Calculated properties

When the Nb₂PtGa₃(101̄0) surface [No. 194] (8.9 Å slab) is calculated with PET-MAD-S 1.6 (machine-learned potential), the γ_surf is 1.7 J/m^2.
We ran DFT-HSE06 on the MgCd₂Hg₂Te₅(010) surface [No. 44] (4.6 Å slab) and found that its γ_surf is 0.2 J/m^2.
When the (110) surface of Nb4Ru [C2/m] (12.7 Å film) is calculated with HSE03+SOC (remark: doubtful: it includes the strain energy of another functional's geometry), the γ_surf is 2.7 J/m^2.
We ran optB88-vdW on the Nb₈Mn(100) surface [No. 139] (4.8 Å slab) (remark: doubtful: it includes the strain energy of another functional's geometry) and found that its γ_surf is 2.6 J/m^2.
We ran BEEF-vdW on the Zn₄SSe₃(010) surface [No. 8] (7.9 Å slab) (remark: doubtful: it includes the strain energy of another functional's geometry) and found that its γ_surf is 0.4 J/m^2.
When the rhodium monoarsenide(100) surface [No. 62] (11.2 Å slab) is calculated with TM (remark: doubtful: it includes the strain energy of another functional's geometry), the γ_surf is 1.9 J/m^2.
We ran SG4 on the (100) surface of CaNbIr2Al [I-4m2] (8.3 Å film) (remark: doubtful: it includes the strain energy of another functional's geometry) and found that its γ_surf is 1.8 J/m^2.
We ran r²SCAN+D4 on the InGa₃AlP₅(010) surface [No. 8] (5.9 Å slab) and found that its γ_surf is 1.1 J/m^2.
We ran SOGGA on the (010) surface of Sc2MnC2 [C2/m] (9.3 Å film) (remark: doubtful: it includes the strain energy of another functional's geometry) and found that its γ_surf is 1.6 J/m^2.
We ran DFT-HSE06 on the (110) surface of half-Heusler HfPtPb [F-43m] (9.1 Å film) (remark: doubtful: it includes the strain energy of another functional's geometry) and found that its γ_surf is 1.7 J/m^2.
When the (100) surface of Ta4FeCo [I422] (9.0 Å film) is calculated with EAM (force field), the γ_surf is 2.5 J/m^2.
We ran mBEEF on the GaSn₂Bi(110) surface [No. 122] (9.1 Å slab) (remark: doubtful: it includes the strain energy of another functional's geometry) and found that its γ_surf is 0.5 J/m^2.